{"formula": "the gas-phase oxidative addition NbCp(CO)3 + Si2H6 → Nb(SiH3)2Cp(CO)3", "xc": "ωB97X-D3(BJ)", "Hirshfeld charge on the Nb in the first reactant [e]": 0.40, "Si-Si distance (reacting bond in the second reactant) [Å]": 2.33, "Si-Si Mayer bond order (reacting bond in the second reactant)": 0.95, "Hirshfeld charge on the Si at the reaction site in the second reactant [e]": 0.2}
{"formula": "the gas-phase addition Nb((CH3)3CN)(N(CH3)2)3 + H2 → NbH((CH3)3CNH)(N(CH3)2)3", "xc": "ωB97X-D3(BJ)", "Hirshfeld charge on the Nb in the first reactant [e]": 0.78, "H-H distance (reacting bond in the second reactant) [Å]": 0.76, "H-H Mayer bond order (reacting bond in the second reactant)": 1.00}